| formula | space group | case | functional | remark | result |
|---|---|---|---|---|---|
| Y2CoAlO6 | No. 25 | using the Bi2CoAlO6 cell parameters | r2SCAN+rVV10 | - | theoretical band gap 0.8 eV |
| Sn2SeTe | P4mm | - | MACE-MPA-0 (machine-learned potential) | doubtful: it includes the strain energy of another functional's geometry | energy of formation 0.1 eV/atom |
| dibarium silicide | No. 225 | +0.75% (001) biaxial strain | CHGNet 0.3.0+D3(BJ) (machine-learned potential) | - | volume 40 Å³/atom |
| MnFe2Co2 | No. 69 | - | PBE | - | density of states within about 0.2 eV of the Fermi level 1.199 states/eV per atom; spin polarisation near the Fermi level 8.41 %; largest spin moment on one atom 2.412 μB |
| Mo2Cr2CN3 | No. 187 | ordered P-6m2 structure with 15% unlike-atom pairs | MACE-MPA-0 (machine-learned potential) | - | volume 9 Å³/atom |
| AuAgSn3 | No. 5 | +3% uniaxial strain parallel to [100] | r2SCAN | - | volume 24 Å³/atom |
| Cr2Co4Ta2Si7 | No. 139 | - | PBE | - | volume 12 Å³/atom |
| ordered Sn0.25Si0.25Ge0.5 | No. 12 | +2% (001) biaxial strain | PBE | - | energy relative to the unstrained cell 6.964 meV/atom; mean in-plane stress, positive in tension 2.143 GPa |